First-principles data

the Pt(111)/Ca<sub>4</sub>Bi<sub>2</sub>O(001) interface was studied in r2SCAN+rVV10 with HSE06 band edges (remark: this method failed a lab check: a barrier's change between two metals on one substrate), where its electron injection barrier equals 0.684 eV and its hole injection barrier equals 0.239 eV.

Mo(110) on MgTiO3(0001) (ilmenite structure) was studied in r2SCAN+rVV10 with HSE06 band edges, where its electron injection barrier equals 0.521 eV.

the SrO(001) (rock salt structure)/Ag(111) interface was studied in r2SCAN+rVV10 with HSE06 band edges, where its electron injection barrier equals 2.66 eV.

Within r2SCAN with hybrid band edges, amorphous Ga0.8Ge0.2O1.6 on GaN (remark: a learned potential made the glass; this method failed a lab check: barrier for electrons) is found to have an electron injection barrier of 0.531 eV.

Within r2SCAN+rVV10 with HSE06 band edges, the NiSi<sub>2</sub>(111)/Ca<sub>3</sub>AsN(100) interface, lattice match 4 (remark: this method failed a lab check: a barrier's change between two metals on one substrate) is found to have an electron injection barrier of 1.38 eV and a hole injection barrier of 0.246 eV.

ScSi on InAlP<sub>2</sub>(110) was studied in r2SCAN with HSE06 band edges (remark: this method failed a lab check: a barrier's change between two contacts on one III–V crystal; this method failed a lab check: a barrier's change between two nitrides or other such compounds on Si or Ge), where its electron injection barrier equals 1.04 eV and its hole injection barrier equals 1.19 eV.

Within r2SCAN+rVV10 with HSE06 band edges, Im-3m Ta(110) on I4/mmm OsAl2(001) (remark: this method failed a lab check: a barrier's change between two metals on one substrate) is found to have an electron injection barrier of 0.314 eV and a hole injection barrier of 0.720 eV.

Within r2SCAN+rVV10 with HSE06 band edges, the MgO(001) (rock salt structure)/CuZn(110) interface is found to have an electron injection barrier of 3.87 eV.